DFT results

At the DFT-r2SCAN level, Ti7VMo4Co4 (space group Fd-3m) (far configuration) (remark: doubtful) shows a pair interaction energy (negative = attractive) of 0.186 eV.